| Crystal | Space group | System | Method | Remark | Result | expt. |
|---|---|---|---|---|---|---|
| W$_{2}$CuYBa$_{4}$O$_{12}$ | P4/mmm | - | r2SCAN with spin–orbit coupling | The undoped crystal's own electrons and holes change the coefficient by 10 μV/K or more up to 10²⁰ per cm³ at 300 K, up to 10²¹ at 600 K and up to 10²¹ at 900 K, and the second set's often at heavier doping and lower temperature too. Those values, of which some even have their sign reversed, hang on the gap, and on giving electrons and holes the same relaxation time. r2SCAN usually makes a gap too narrow. HSE06 gives these bands a gap of 1.37 eV | Seebeck coefficient S of the undoped material at 300 K -83 uV/K; Seebeck coefficient S of the undoped material at 600 K -58 uV/K; Seebeck coefficient S of the undoped material at 900 K -55 uV/K | - |
| BaN$_{2}$H$_{6}$Br$_{2}$ | R$\bar{3}$m | - | r2SCAN+rVV10 | - | isochoric specific heat capacity (298 K) 0.484 J/(g K) | - |
| MnSiS$_{4}$ | C2/m | - | r2SCAN+rVV10 and HSE06 | - | wavenumber of the most intense infrared band 318 1/cm; IR intensity of the most intense mode 1404 km/mol; ΣI_IR 3707 km/mol; highest polar longitudinal optical phonon frequency 491 1/cm | - |
| Al$_{2}$SrTe$_{4}$ | I422 | - | HSE06 | - | high-frequency dielectric constant ε$_{∞}$ 6.57; index of refraction (n) 2.56; birefringence Δn 0.281; electronic zero-frequency reflectivity R(0) 0.192; electronic contribution to the polarizability 35.8 Å³ per formula unit | - |
| La2O3 | R-3c | - | r²SCAN | - | high-frequency dielectric constant ε$_{∞}$ 4.20; lattice contribution to the static dielectric constant 17.4; index of refraction (n) 2.05; birefringence Δn 0.042; electronic zero-frequency reflectivity R(0) 0.118; electronic contribution to the polarizability 10.9 Å³ per formula unit | La2O3 (P-3m1): electronic permittivity 4 (from refractive index squared), refractive index 2.03 (at 589 nm) |
| PtNi$_{3}$Si$_{4}$ | P2$_{1}$/m | - | r²SCAN | - | average second-order on-site IFC of Ni atoms 160 N/m; average second-order on-site IFC of Pt atoms 216 N/m; average second-order on-site IFC of Si atoms 167 N/m | - |
| Zr$_{3}$O | R$\bar{3}$c | - | r²SCAN | - | E$_{form}$ -1.52 eV/atom | - |
| ZnO | P3m1 | electrons as charge carriers | HSE06 with spin–orbit coupling | - | thermopower at 600 K for a doping level of 1e+19 cm⁻³ -214 uV/K; thermopower at 600 K for a doping level of 1e+20 cm⁻³ -75 uV/K | - |